{"compound": "clean (0001) surface of ruthenium", "system": "HfCl4 adsorbed on a full inhibitor layer of benzotriazole (bound by benzotriazole → C6H5N3*; 1.9 per nm²), 1.57 nm² surface unit cell, gas-phase pressure of 10 Pa", "method": "transition-state theory on optB88-vdW//r²SCAN+rVV10", "remark": "not checked against measurements; with estimated vibrations", "log10 of the equilibrium fractional coverage by the intact molecule at 250 °C, ignoring reactions": 0.0}
{"compound": "clean (110) surface of tungsten", "system": "HfI4 adsorbed on a full inhibitor layer of bis(dimethylamino)dimethylsilane (bound by SiMe2(NMe2)2 → SiC4H12N* + C2H6N*; 1.3 per nm²), less one molecule per cell,, 1.48 nm² surface unit cell, gas-phase pressure of 10 Pa", "method": "transition-state theory on r²SCAN+rVV10", "remark": "not checked against measurements; with estimated vibrations", "log10 of the equilibrium fractional coverage by the intact molecule at 250 °C, ignoring reactions": 0.0}
{"compound": "methylated a-SiO2 (SiOCH model) with 2.8 Si-CH3 and 1.4 OH per nm²", "system": "1,2-ethanedithiol adsorbed, 1.45 nm² surface unit cell, gas-phase pressure of 10 Pa", "method": "transition-state theory on rev-vdW-DF2//r²SCAN+rVV10", "remark": "not checked against measurements; one patch of a glass that a learned potential made; the slab may have a lower form", "log10 of the equilibrium fractional coverage by the intact molecule at 250 °C, ignoring reactions": -5.6}
{"compound": "amorphous Si3N4 with surface densities of 4.3 NH2 and 4.3 NH per nm²", "system": "tetrakis(dimethylamido)hafnium adsorbed on a full inhibitor layer of acetic acid (bound by AcOH + NH2* → C2H3O2* + NH3; 4.3 per nm²), 1.16 nm² surface unit cell, gas-phase pressure of 10 Pa", "method": "transition-state theory on HSE06-D3(BJ)//r²SCAN+rVV10", "remark": "not checked against measurements; one patch of a glass that a learned potential made; the slab has a lower form; with estimated vibrations", "log10 of the equilibrium fractional coverage by the intact molecule at 250 °C, ignoring reactions": -8.1}